First-principles data

Compound, Space group, Functional, Result, observed
Ac2MgO4, I4/mmm, r²SCAN, electronic contribution to the dielectric constant 4.26; wavenumber of the lowest optical phonon at the Γ point 19 cm-1; maximum zone-center phonon frequency with LO-TO splitting 684 cm-1; average frequency of the IR-active modes 136 cm-1, -
ZnSi2O5, Pnnm, r²SCAN, electronic contribution to the dielectric constant 2.94; wavenumber of the lowest optical phonon at the Γ point -146 cm-1; maximum zone-center phonon frequency with LO-TO splitting 1229 cm-1, -
HfTiO4, P212121, r²SCAN, electronic contribution to the dielectric constant 5.22; wavenumber of the lowest optical phonon at the Γ point 80 cm-1; maximum zone-center phonon frequency with LO-TO splitting 835 cm-1; average frequency of the IR-active modes 133 cm-1; smallest eigenvalue of the total (electronic + ionic) static dielectric tensor 41.3, -
NaSnCl3, R3c, r²SCAN, electronic contribution to the dielectric constant 3.29, -
LiSc(CN2)2, C2/m, HSE, electronic contribution to the dielectric constant 3.83; wavenumber of the lowest optical phonon at the Γ point 153 cm-1; maximum zone-center phonon frequency with LO-TO splitting 2306 cm-1, -
Ac2CuSbTe5, Pnma, r²SCAN, electronic contribution to the dielectric constant 14.80; wavenumber of the lowest optical phonon at the Γ point 15 cm-1; maximum zone-center phonon frequency with LO-TO splitting 188 cm-1; ⟨Z*⟩(Sb) 4.96 e; refractive index for light polarised along the slowest principal axis 3.99, -
Ba6Sr4Mg2Ga2OsTa2W3O30, Immm, r2SCAN+U, electronic contribution to the dielectric constant 6.34; lowest optical phonon frequency 60 cm-1; maximum zone-center phonon frequency with LO-TO splitting 833 cm-1; maximum principal-axis Born charge Z* for W 17.27 e; refractive index for light polarised along the slowest principal axis 2.98, -
HfO2, C2/m, PBE0, electronic contribution to the dielectric constant 3.56; wavenumber of the lowest optical phonon at the Γ point 78 cm-1; maximum zone-center phonon frequency with LO-TO splitting 974 cm-1, HfO2 (phase not stated): electronic permittivity 4 (refractive index squared)
MgWO4, P-1, r2SCAN+U, electronic contribution to the dielectric constant 3.71; wavenumber of the lowest optical phonon at the Γ point 72 cm-1; maximum zone-center phonon frequency with LO-TO splitting 1038 cm-1; lowest polar transverse optical phonon frequency ω_TO 168 cm-1; birefringence in the static limit 2.20, -
Zr3SnO8, I-42m, r²SCAN, electronic contribution to the dielectric constant 4.94; wavenumber of the lowest optical phonon at the Γ point 44 cm-1; maximum zone-center phonon frequency with LO-TO splitting 746 cm-1; average frequency of the IR-active modes 77 cm-1, -
AgInS2, R-3m, r²SCAN, electronic contribution to the dielectric constant 9.45; lowest optical phonon frequency 62 cm-1; maximum zone-center phonon frequency with LO-TO splitting 280 cm-1; refractive index for light polarised along the slowest principal axis 3.08; ⟨Z*⟩(In) 3.80 e, -
NaAu3Ga2Al2S8, Pbam, r2SCANh, electronic contribution to the dielectric constant 5.11; wavenumber of the lowest optical phonon at the Γ point 10 cm-1; maximum zone-center phonon frequency with LO-TO splitting 520 cm-1, -
LiBiTe2, Fdd2, r²SCAN, electronic contribution to the dielectric constant 22.01, -
SiO2, P-62c, r²SCAN, electronic contribution to the dielectric constant 1.86; wavenumber of the lowest optical phonon at the Γ point -67 cm-1; maximum zone-center phonon frequency with LO-TO splitting 1286 cm-1, "SiO2 (amorphous): electronic permittivity 2.098 (extrapolated from visible refractive index, refractive index dispersion)"
LiVO3, C2/c, r²SCAN, electronic contribution to the dielectric constant 3.40; wavenumber of the lowest optical phonon at the Γ point 88 cm-1; maximum zone-center phonon frequency with LO-TO splitting 1021 cm-1; average frequency of the IR-active modes 387 cm-1, -
AlBO3, C2/c, r²SCAN, electronic contribution to the dielectric constant 2.55; wavenumber of the lowest optical phonon at the Γ point 96 cm-1; maximum zone-center phonon frequency with LO-TO splitting 1610 cm-1, -
LiGaAs4, P4_1, r2SCANh, electronic contribution to the dielectric constant 9.11; wavenumber of the lowest optical phonon at the Γ point 33 cm-1; maximum zone-center phonon frequency with LO-TO splitting 461 cm-1, -
claudetite (As2O3), P2_1/c, r²SCAN, electronic contribution to the dielectric constant 3.75, -
LiGaTi2O6, C2/m, r²SCAN, electronic contribution to the dielectric constant 4.43; wavenumber of the lowest optical phonon at the Γ point -124 cm-1; maximum zone-center phonon frequency with LO-TO splitting 739 cm-1, -
Pb3Mo2O9, R-3m, r2SCANh, electronic contribution to the dielectric constant 6.82; wavenumber of the lowest optical phonon at the Γ point -199 cm-1; maximum zone-center phonon frequency with LO-TO splitting 870 cm-1, -
HfSi2O6, C2, r²SCAN, electronic contribution to the dielectric constant 2.57; wavenumber of the lowest optical phonon at the Γ point 75 cm-1; maximum zone-center phonon frequency with LO-TO splitting 1151 cm-1, -
BaZnBe2(BO3)2F2, P-3, HSE, electronic contribution to the dielectric constant 2.80; wavenumber of the lowest optical phonon at the Γ point 93 cm-1; maximum zone-center phonon frequency with LO-TO splitting 1402 cm-1, -
BaIn2Se4, Fddd, HSEsol, electronic contribution to the dielectric constant 5.68, -
KN3H, P1, HSE, electronic contribution to the dielectric constant 2.12; wavenumber of the lowest optical phonon at the Γ point 39 cm-1; maximum zone-center phonon frequency with LO-TO splitting 3597 cm-1, -
YWO4, Cmmm, "HSE06, on the structure from r2SCAN+U", electronic contribution to the dielectric constant 4.47, -
orthorhombic Gd2TiO5, -, "HSE06, on the structure from r2SCAN", electronic contribution to the dielectric constant 3.95, -
Gd2WO6, P212121, "HSE06, on the structure from r2SCAN", electronic contribution to the dielectric constant 4.17, -
NaCaPbInSe4, Imma, r²SCAN, electronic contribution to the dielectric constant 11.23; lowest optical phonon frequency 15 cm-1; maximum zone-center phonon frequency with LO-TO splitting 234 cm-1; refractive index for light polarised along the slowest principal axis 3.51; ⟨Z*⟩(In) 5.64 e, -
YAl7N8, P3m1, r²SCAN, electronic contribution to the dielectric constant 4.61; wavenumber of the lowest optical phonon at the Γ point 161 cm-1; maximum zone-center phonon frequency with LO-TO splitting 872 cm-1, -
CuAlAs4, Pc, HSE, electronic contribution to the dielectric constant 10.76; wavenumber of the lowest optical phonon at the Γ point 60 cm-1; maximum zone-center phonon frequency with LO-TO splitting 369 cm-1, -
LaAuO2, R-3m, r2SCANh, electronic contribution to the dielectric constant 4.51; wavenumber of the lowest optical phonon at the Γ point 84 cm-1; maximum zone-center phonon frequency with LO-TO splitting 656 cm-1, -
Na4SrFe3(PO4)4, Pm, "HSE06, on the structure from r2SCAN+U", electronic contribution to the dielectric constant 2.76, -